Calculated properties

HSE12s+SOC run on BaCuBSe₃ [C2/m], (100) surface plane, 15.4 Å thick (remark: doubtful: the cells may differ in a second way, such as a distortion that only some of them made, so their differences needn't come from the stated change) finished: EA = 3.1 eV
r2SCAN run on K3NO3 [I4cm], Cl substituting for O (6-fold site), 1 in 12 finished: net spin magnetisation per cell = 1 Bohr magnetons, largest local spin magnetic moment μ_spin = 0.194 Bohr magnetons
rVV10 run on NiI3 [R-3], sheet, 1 layer finished: formation energy from the elements = -0.4 eV per atom
r2SCAN+rVV10 run on LaZnF₅ [C2/c], neutral native Zn interstitial (Znᵢ), supercell size: 28 atoms finished: computed largest spacing between adjacent energy levels near the Fermi level = 3.512 eV, computed electronic gap between occupied and empty levels = 3.512 eV
HISS run on TiCo₂Al [Imm2], (100) surface plane, 9.2 Å thick (remark: doubtful: a missing or small moment may come from starting with too little spin, or none) finished: vacuum work function = 4.0 eV
MACE-MPA-0 (machine-learned potential) run on HgPbO₃ [R-3], (11-20) surface plane, 8.7 Å thick finished: E_surf = 0.6 J/m²
r2SCAN+rVV10 run on 1T-SiTe₂ [P-3m1], Ti at the Si position (TiSi), 1/9 substitution finished: ΔE_sub = -2.1 eV
LDA run on In2Ga6P7As [R3m], B substituting for Ga (site 6 of 6), 1 in 18 (remark: doubtful: it includes the strain energy of another functional's geometry) finished: ΔE_sub = 1.4 eV